DFT results

ωB97M-V/SMD//B3LYP-D4 run on the second transition state in the aqueous cleavage of the Si-N bond of Si(CH3)2(NH2)-NHSiH3 (a cluster model of SiCN) by HF2⁻, 3 further explicit waters, etchant at 1 mol/L, associative path; at this point: 2 H transfers finished: WBI(Si–N_leaving) = 0.61, IAO charge on the central Si atom = 1.64 e, IAO-derived partial atomic charge on the N being displaced = -0.98 e
ωB97M-V/SMD//B3LYP-D4 run on third intermediate in the aqueous cleavage of the Si-N bond of Si(NHSiH3)3-NH2 (a cluster model of silicon nitride) by NH2O⁻, 3 further explicit waters, etchant at 1 mol/L, associative path; at this point: adduct finished: WBI(Si–N_leaving) = 0.35, IAO charge on the central Si atom = 1.67 e, IAO-derived partial atomic charge on the N being displaced = -0.75 e